First-principles data

According to PBEsol, a (100)-oriented surface of PtRh2Ru (space group I-4m2) (7.6 Å thick film) has a density of states N(E) averaged over approximately EF ± 0.2 eV of 1.709 states/eV per atom.
At the HSE06 level, IrMnLiO6 (space group P312) (remark: doubtful: the run may have ended in a false, metastable or unconverged electronic or spin state) shows a density of states N(E) averaged over approximately EF ± 0.2 eV of 0.088 states/eV per atom, an electron spin polarization in an energy window around EF of -98.71 % and a largest atomic spin magnetic moment of 2.626 Bohr magnetons.
At the r2SCAN level, AgPt2 (space group P-3m1) shows a density of states N(E) averaged over approximately EF ± 0.2 eV of 0.922 states/eV per atom and a mean carrier speed at the Fermi energy of 4.898 10⁵ m/s.
At the PBEsol level, a (100)-oriented surface of Zn3PtBa (space group I4mm) (4.4 Å thick film) (remark: doubtful: the cells may differ in a second way, such as a distortion that only some of them made, so their differences needn't come from the stated change) shows a density of states N(E) averaged over approximately EF ± 0.2 eV of 0.534 states/eV per atom.